r2SCAN+rVV10//rev-vdW-DF2 predicts that EtCp-covered Mo(110) (1.75 nm² cell) (remark: not checked against measurements) has a mean formation energy per adsorbate (0.6 per nm², against CH4(g) and H2(g)) of 5.13 eV, a mean formation energy per adsorbate (1.1 per nm², against CH4(g) and H2(g)) of 5.12 eV, a mean formation energy per adsorbate (1.7 per nm², against CH4(g) and H2(g)) of 5.19 eV, a mean formation energy per adsorbate (2.3 per nm², against CH4(g) and H2(g)) of 5.26 eV, a mean formation energy per adsorbate (2.9 per nm², against CH4(g) and H2(g)) of 5.44 eV and a mean formation energy per adsorbate (3.4 per nm², against CH4(g) and H2(g)) of 5.86 eV.

r2SCAN molecular dynamics predicts that one impact of a neutral 5 eV Ar atom on graphite (0001) (incident at 45° from the normal, on a line that passes 1.47 Å from C at the top and 0.92 Å from C at the top, slab at 0 K) (remark: the total energy wasn't well conserved; one trajectory, not a mean) has a greatest recoil energy of any of the slab's C atoms of 0.32 eV.

B2GP-PLYP-D3(BJ)//ωB97X-D3(BJ) gives the F-loss channel forming WH2F2⁻ in DEA to gaseous WH2F3 (remark: not checked against measurements; a ground state's spin is unsure) a thermochemical threshold energy at 0 K of 3.89 eV.

transition-state theory on r2SCAN+rVV10 gives the reaction Mo(PhEt)2 → C16H19Mo* + H* (by C-H scission; Mo(PhEt)2 = bis(ethylbenzene)molybdenum) at a full inhibitor layer of butanethiol (bound by BuSH → C4H9* + S* + ½ H2; 2.7 per nm²) on bare W(110) surface (1.48 nm² cell, gas at 10 Pa) (remark: not checked against measurements; a structure isn't fully relaxed; an unconfirmed saddle; the inhibitors move aside, over an unknown barrier; with estimated vibrations) a log10 of the reaction probability per collision (250 °C) of -10.2.